Simulation summary

tetragonal Si$_2$W(001) slab (I4/mmm, No. 139), film thickness 3.9 Å; DFT-PBE (remark: doubtful: it includes the strain energy of another functional's geometry); surface energy: 2.39 J/m2